According to HSE06 (partly with r²SCAN force constants) + T-matrix and Boltzmann transport, arsenic in an interstitial position in rock-salt MgO (charge state -1, free-carrier scattering neglected, defect concentration 1 × 10²⁰ cm⁻³) (remark: the same calculation in r2SCAN missed its lab check on dopants that give free carriers; the defect's scattering is probably a little low) has a lattice thermal conductivity at room temperature with a boundary scattering length of 20 nm of 13.0 W/m-K, a lattice thermal conductivity at room temperature with a boundary scattering length of 100 nm of 17.9 W/m-K and a lattice thermal conductivity at room temperature with a boundary scattering length of 1000 nm of 22.4 W/m-K.
According to r²SCAN ΔSCF on r²SCAN+rVV10 geometries, a Si atom (in SiH2; bonded to 2 H, and to F and Si of the surface) of reacted Si2H6 (split into H4Si (with no bond to the surface) and FH2Si (with F from the slab, on Si)) on F-terminated Si(100)-(2×1) (one F per dimer atom) (coverage 0.85 × 10¹⁴ cm⁻²) (remark: its lab check passed, but had no case like this; other products may be lower) has a BE(Si 2p3/2) relative to E_vac of the surface prior to adsorption (single-line experimental calibration) of 107.16 eV, a ΔBE(Si 2p3/2) vs. the substrate peak of 1.61 eV, an initial-state term of ΔEB(Si 2p3/2) relative to the substrate line of 0.25 eV and a final-state term of ΔEB(Si 2p3/2) relative to the substrate peak of 1.36 eV.
At the r2SCAN meta-GGA level, an O atom (bonded to 4 Zn; 3.81 Å from the defect) at an O vacancy holding two H (charge 0; as two H on metals; the missing O was bonded to 2 In and 2 Zn; nearest metals Zn at 1.9 Å, In at 2.2 Å, In at 2.5 Å, Zn at 2.7 Å and Zn at 3.6 Å) in amorphous indium-zinc oxide (1:5 In:Zn) (remark: such values missed their lab check; a learned potential made the glass) shows an oxygen-17 quadrupolar coupling C_Q of 2.63 MHz and an asymmetry parameter η of the electric field gradient tensor of 0.13.
According to r²SCAN with half a core hole, an O atom (of a hydroxyl; neighbours Ga at 1.94 Å (which has 5 O), In at 2.29 Å (6 O), In at 2.62 Å (6 O); H at 0.972 Å; 0.97 Å from the defect) at interstitial H (charge +1; as a hydroxyl; nearest metals Ga at 2.5 Å, In at 2.7 Å, Ga at 2.9 Å, In at 3.1 Å and Zn at 3.1 Å) in InGaZnO4 (amorphous, quench rate = 3 K/ps) (spectrum broadened by 1 eV, photon energies calibrated using the experimental ZnO peak) (remark: such values missed their lab check; a learned potential made the glass) has an O K-edge XANES onset energy at σ = 0.25 Mb of 533.90 eV, a spectral centroid Ec of the oxygen K-edge absorption in the range 528 to 548 eV of 539.74 eV, an E_peak (O K-edge XAS, peak 1 of 2) of 535.7 eV and an O K-edge photoabsorption peak location (no. 2 of 2) of 539.4 eV.
At the G0W0@ωB97X-D3(BJ)//ωB97X-D3(BJ) level, gaseous LaF3 (name: lanthanum trifluoride) (remark: not checked against measurements) shows an ionisation energy of occupied level 7, counted from the highest, degenerate levels grouped of 34.7 eV.
At the PBEsol ΔSCF on r²SCAN+rVV10 geometries level, a Si atom (bonded to C and 3 Cl, and to O of the surface) of intact adsorbed SiMeCl3 on am-HfO2 with a surface OH concentration of 6.7 per nm² (coverage 0.84 × 10¹⁴ cm⁻²) (remark: not checked against measurements; one small patch, and a learned potential made the glass; at best metastable, as a reacted form is lower; a bond of the surface opens) shows a core-level Si 2p3/2 binding-energy shift (relative to Si bonded to C and 3 Cl in gaseous SiMeCl3) of -2.01 eV.
At the r²SCAN+rVV10 level, the band of the bend of OH bonded to Hf and Si (the lower in wavenumber of 2 such; one mode per cell) at the reacting site after the step Ta-O-H* + HfCl4 → Ta-O-HfCl3* + HCl (earlier: TaCl5 binds at O-H and loses Cl as HCl, then H2O replaces the grafted group's Cl with OH, releasing HCl (four times)) on α-cristobalite SiO2(101) slab bearing 4.9 single silanols (≡Si-OH) per square nanometer of surface (cell covering 1.6 square nanometres) (remark: such values missed their lab check in r2SCAN+rVV10; the product may have lower forms; less sure, as it couples to atoms that were held) shows a harmonic normal-mode frequency of 552 cm^-1 and a harmonic wavenumber after deuteration (H → D) of 429 cm^-1.
According to RPBE, Fe_6/NiAl(110) (clean surface) (lowest-energy structure found, unreacted with the surface) (remark: the same calculation in r2SCAN+rVV10 missed its lab check) has an Eb = [n E_adatom/slab − E_cluster/slab − (n − 1) E_slab]/n of 0.51 eV, a reaction energy for cluster(N) → cluster(N−1) + isolated adatom, all adsorbed of 0.78 eV, a ΔE per atom relative to bulk metal of 0.88 eV, a mean adsorption energy per atom relative to free atoms (positive = exothermic) of 3.39 eV, an energy to split into supported clusters of 4 and 2 atoms of 1.37 eV and an energy to split into supported clusters of 3 and 3 atoms of 1.02 eV.
At the HISS level, an O vacancy with added 2 H near the interface of amorphous HfO2 on amorphous SiO2 (model 2) (d_int = 1.0 Å (in a-HfO2, from interface #1)) (remark: one site in one model; a metastable level in HSE06; the passivant doesn't stay bonded at the defect; the same calculation in HSE06 missed its lab check) shows a trap energy ET − EV for the +3/+2 transition, with respect to the a-HfO2 valence band of 1.89 eV.
According to r2SCAN meta-GGA, F at an interstitial site in amorphous Ga-Zn oxide (Ga:Zn = 5:1 at. ratio) (EF = E_CBM, μ = ½E(F2)) (remark: a learned potential made the glass; not checked against measurements) has a site-to-site variation (standard deviation) of ΔHf for the defect with charge -1 of 0.18 eV.
According to rev-vdW-DF2, the reaction 1/2 [Cu(Me-amd)]2(g) + 7/6 [AlI3]2(g) + 7/2 H2(g) → CuAl2(s) + 1/3 AlH2(Me-amd)(g) + 2/3 CH3CHNCH3(g) + 2/3 HCN(g) + 7 HI(g) (Me-amd: N,N'-dimethylacetamidinate) (remark: this method missed its lab check, putting depositions too far uphill) has a ΔE_elec of reaction of 7.59 eV, a ΔG at 200 °C with each gas at 1 bar of 4.48 eV, a ΔG at 300 °C with each gas at 1 bar of 3.92 eV and a ΔG at 400 °C with each gas at 1 bar of 3.37 eV.
According to RPBE//rev-vdW-DF2, SiH2I2(ad) → SiH2I(ad) + I(ad) on Co/Si-terminated CoSi(100) precovered with PF3 at 4.3 × 10¹⁴ cm⁻² (1.17 nm² of surface per periodic cell) (remark: only an estimate, as no saddle converged) has an Ea,rev (from separately adsorbed products) of 2.39 eV and an energy of the activated complex relative to the reactant in the gas phase of 2.58 eV.
According to HSE06 hybrid DFT, manganese at the titanium position in rutile TiO2 (space group P42/mnm, No. 136) (net magnetization 3 μB (q = 0), 4 μB (q = -1)) (remark: depends on the cell's size; the host also self-traps holes; such barriers missed their lab check, and real ones can be far lower) has a hole capture barrier Eb (classical, CCD, initial charge state q = -1) of 0.06 eV and a Marcus barrier for hole capture in charge state -1 of 0.05 eV.
According to HSE06 hybrid DFT, the aluminum–sulfur complex (Al_C–S_C) in C (space group Fd-3m, No. 227) (charge 0, spin 1/2, about Cs symmetry, nucleus: Al with 6 C at 1.74 to 2.33 Å and 1 S at 2.01 Å, part of the defect, 2.01 Å from the atom with the most spin) (remark: the isotropic part lacks core polarization) has a ²⁷Al Fermi contact coupling A_iso of 2.93 MHz and a ²⁷Al anisotropic hyperfine constant b (A∥ = a + 2b) of -0.39 MHz.
At the rev-vdW-DF2 level, the band of the antisymmetric Al-F stretch of F bonded to two Al (one mode per cell) at the reacting site after the step MoF6 → MoF5* + F* on clean (111) surface of aluminum (cell covering 1.1 square nanometres) (remark: not checked against measurements; the product may have lower forms) shows an infrared band strength per cell for out-of-plane polarisation of 2.1 km/mol.
According to RPBE, diffusion of the pair of substitutional S and a vacancy on Si sites along the (211) twin boundary in C11b MoSi2 (remark: not checked against measurements) has a diffusion barrier along [1-20] of 1.62 eV, a diffusion barrier along [21-5] of 1.83 eV and a minimum migration barrier over directions, relative to the bulk value of 0.58 eV.
At the r2SCAN meta-GGA level, rhenium at the aluminum position in wurtzite AlN (space group P63mc, No. 186) (net magnetization 2 μB (q = +2), 1 μB (q = +1)) (remark: such values missed their lab check) shows a Franck–Condon relaxation energy in charge state +2 after a vertical transition from charge state +1 of 0.72 eV, a Huang-Rhys parameter for charge state +2, from the relaxed geometry of charge state +1 of 20, a ħΩ (charge +2, +2/+1 configuration coordinate) of 28 meV, a Franck–Condon relaxation energy in charge state +1 after a vertical transition from charge state +2 of 0.72 eV, a Huang-Rhys parameter for charge state +1, from the relaxed geometry of charge state +2 of 20 and a ħΩ (charge +1, +2/+1 configuration coordinate) of 29 meV.
At the r²SCAN + T-matrix and Boltzmann transport level, tin at the carbon position in 3C-SiC (charge state +2, 2 unpaired electrons, free-carrier scattering neglected) (remark: this method missed its lab check on dopants that give free carriers; the defect's scattering is probably a little low; leaves out scattering by the defect's spin or reorientation; may not be converged in the phonon mesh; rough, as its electronic state depends on the k-points) shows a defect density required to reduce the lattice thermal conductivity by 10% at room temperature of 1.4e+18 cm^-3 and a defect density required to reduce the lattice thermal conductivity by 50% at room temperature of 2.8e+19 cm^-3.
According to harmonic transition-state theory on r²SCAN+rVV10//rev-vdW-DF2, the surface reaction RuCl2(CO)3(a) → RuCl2(CO)2(a) + CO(a) on Al-terminated RuAl(100) with H preadsorbed at 13.0 atoms nm⁻² (1.07 nm² of surface per periodic cell) (remark: the same calculation in rev-vdW-DF2 missed its lab check on clean surfaces' barriers; the barrier may be too high, as the path starts above the reactants' lowest state; the layer rearranges into a higher form than its reference, and a lower one may exist; any barrier to entering the layer is left out; may be too fast, as any rise to the separated fragments isn't counted) has a log10 of the reactive uptake coefficient at 300 °C, excluding site blocking by the layer of 0.0.
According to transition-state theory on HSE06-D3(BJ)//r²SCAN+rVV10 with a ωB97M-V cluster correction, the etch step (*N)Si(OH)3 + H2O(g) + H2O(g) → *NH + H2O(g) + Si(OH)4(g) (H2O breaking the last Si-N back bond, with a second H2O as the proton's relay; once the site has reacted with 2 H2O) on β-Si3N4(0001) with a mixed termination of 6.0 OH nm⁻² and 6.0 NH nm⁻² (computational cell spanning 1.50 nm² in the surface plane) (remark: r2SCAN+rVV10 missed its lab check on barriers; a higher saddle may lie on the way; the reference surface relaxed to a lower form; the surface is metastable, as it has a lower form) has a log10 of the rate constant in s⁻¹ for passage from the adsorbed state through the TS at 25 °C of -23.9, a log10 of the rate constant in s⁻¹ for passage from the adsorbed state through the TS at 250 °C of -9.2 and a log10 of the rate constant in s⁻¹ for passage from the adsorbed state through the TS at 600 °C of -1.5.
According to r²SCAN+rVV10, a surface Rh atom (bonded to H and 9 Rh, and to Si of the adsorbate; 0.1 Å above the adsorbate-free surface's top heavy atom; one of 3 alike) beside reacted SiH3(NEt2) (split into C4H10NSi (on Rh) and 3 × H (on Rh)) on clean (111) surface of rhodium (coverage 1.01 × 10¹⁴ cm⁻²) (remark: other products may be lower) has a r(Rh-H) of 1.78 angstrom, a smallest bond length d(Rh–Rh) of 2.67 angstrom, a largest bond length d(Rh–Rh) of 2.76 angstrom and a bond length between surface Rh and adsorbate Si of 2.28 angstrom.
According to r²SCAN+rVV10 on rev-vdW-DF2 geometries, an ordered monolayer of the carboxylic acid C12H24O2 (R-COOH → RCOO* + H*, R = undecyl, H* on a surface anion) on pristine (-111) facet of monoclinic-phase ZrO2 (remark: this kind of calculation missed its lab check) has a coverage Γ with the lowest energy per adsorbed molecule (2.25 or 4.51) of 2.25 molecules/nm².
At the ωB97M-V/C-PCM//B3LYP-D4 level, the aqueous cleavage of the Ge-O bond of GeF3-OGe(OH)3 (a cluster model of GeO2) by HF2⁻ (3 further explicit waters, etchant at 1 mol/L, associative path) (remark: this method missed its lab check; the change with temperature is unreliable) shows a log10 of the Eyring rate constant per bond (s⁻¹) at 80 °C and 1 M etchant of 5.4.
At the DFT-LDA level, wurtzite GaN co-doped with Zn (8.33% of cation sites) and Hf (8.33% of cation sites) ((0001) film, 0% biaxial strain, Ga40Zn4Hf4N48 SQS cell, homogeneous polarization switching via the h-BN-like structure) (remark: not checked against measurements) shows a transition-state energy for polarization switching, relative to the initial polar state of 450.5 meV per formula unit, an E_reversed − E_initial (dopants fixed in place) of 0.5 meV per formula unit and a Psp (half the switching charge along c) of 130.0 μC/cm².
According to r2SCAN meta-GGA, Na on Ga's site in wurtzite GaN (space group P63mc) (charge -2, C3v symmetry, local vibrational mode: the 3rd highest of 7, mostly of atoms other than the defect's Na, 2-fold degenerate) (remark: may lie within the host's longitudinal optical band) has a squared amplitude of the normalised mass-weighted eigenvector on one N atom at a distance of 2.20 Å from the defect Na of 0.35, a highest single-atom kinetic energy fraction of the mode among 3 N neighbors at 2.19 Å from the defect Na atom of 0.14, a fractional contribution to the mode's kinetic energy from the 2nd largest contributor of 3 nitrogen atoms 2.19 Å from the defect's sodium of 0.13 and a proportion of the vibrational mode's kinetic energy carried by an N neighbour 2.19 Å away from the Na of the defect (3rd greatest share of 3 such neighbours) of 0.12.
According to r2SCAN meta-GGA, a near-interface Si dangling bond with three Si back-bonds at HfSiO4/Si(001) (0.6 Å into the Si from interface 1, the upper (001) face of Si against HfSiO4, total charge 0, reaction: Si-H + HCl → Si-Cl + H2) (remark: one path at one site in one model; not checked against measurements) has an energy barrier from the initial state to the transition state of 0.41 eV, an ETS − EFS of 1.18 eV and an energy of reaction (final minus initial state) of -0.77 eV.
According to r2SCAN meta-GGA, a near-interface Ge vacancy in SiO2/Si0.75Ge0.25(110) (Si0.75Ge0.25 pseudomorphic to Si) (8.7 Å deep in Si0.75Ge0.25 from interface 1, site coordinated by 2 Ge and 2 Si) (remark: one site in one model; the same calculation in HSE06 missed its lab check) has a trap energy ET − EV for the 0/-1 transition, with respect to the Si0.75Ge0.25 valence band of 0.25 eV.
According to LAK on r²SCAN geometries, an O atom (bonded to 1 In and 3 Ga; to 3 Ga without the defect; 3.34 Å from the defect) at an O vacancy with one H 3.3 Å away (charge -1; as H on metal; the missing O was bonded to 1 In and 2 Ga; the metals nearest to the vacant site are In at 1.5 Å, Ga at 1.7 Å, Ga at 2.7 Å, Ga at 3.5 Å and In at 3.7 Å) in amorphous In-Ga oxide (In:Ga = 1:1) (remark: such values missed their lab check; a learned potential made the glass; metals trap two of the electrons, and in HSE06 such forms are almost never as stable as charge +1) has an oxygen-17 quadrupolar coupling C_Q of 2.05 MHz.
At the r2SCAN meta-GGA level, the O atom (of those within 4 Å) whose 1s level changes most at an O vacancy holding two H (charge 0) in amorphous In-Ga-Zn-O (In:Ga:Zn = 5:1:3) (remark: such values missed their lab check; a learned potential made the glass; some sites include a lasting rearrangement of the glass) shows an average absolute ¹⁷O quadrupole coupling constant C_Q for 6 sites of 3.24 MHz, a ¹⁷O C_Q magnitude (min of 6 sites) of 1.80 MHz, a largest absolute ¹⁷O NQCC (C_Q) of 6 oxygen sites of 4.71 MHz and a 1σ dispersion in the magnitude of C_Q (e²qQ/h) for ¹⁷O over 6 sites of 1.21 MHz.
According to harmonic transition-state theory on RPBE//rev-vdW-DF2, the decomposition of adsorbed Mo(NH3)I3 to adsorbed MoI3 and NH3 over the Mo/N-terminated (001) surface of β-Mo2N (remark: close to its periodic image, so may depend on the cell's size; no saddle, as the path falls straight to the products; further bonds break past the saddle) has a log10(k1/s⁻¹), forward step, T = 200 °C of 12.3, a log10(k1/s⁻¹), forward step, T = 300 °C of 12.4 and a log10(k1/s⁻¹), forward step, T = 400 °C of 12.5.
At the LAK on r²SCAN geometries level, a Ga atom (bonded to 5 O at 1.89 to 2.02 Å) in amorphous In-Ga-Zn-O (In:Ga:Zn = 1:4:1) (defect-free quenched configuration #3) (remark: such values missed their lab check; a learned potential made the glass) shows a C_Q(⁷¹Ga) of -12.4 MHz.
According to r²SCAN-D4//ωB97X-D3(BJ), the oxidative addition reaction Mo(CH2CHCHCH2)2 + SiH2Cl2 → MoH(CH2CHCHCH2)2(SiHCl2) in the gas phase (remark: the same calculation in ωB97M-V missed its lab check on transition metals' reaction enthalpies; the bond is only partly broken in the product) has an enthalpy of reaction at 298 K of -184.9 kJ/mol.